Calculated properties

Formula  Space group  System  Theory  Volumetric strain [%]
tetragonal yttrium orthoniobate (YNbO4)  I-4m2  at p = 4 GPa  GGA-PBEsol  -2.338